Calculated properties

r2SCAN+rVV10 predicts that a surface Al atom (bonded to 3 O, and to N of the adsorbate; 0.4 Å above the adsorbate-free surface's top heavy atom) beside intact adsorbed SiH3(NiPr2) on pristine α-Al$_{2}$O$_{3}$(0001) (θ = 0.73 nm⁻²) (remark: at best metastable, as a reacted form is lower) has a shortest bond length Al-O of 1.72 Å, a longest bond length Al-O of 1.73 Å and a bond length Al-N (to the adsorbate) of 2.04 Å.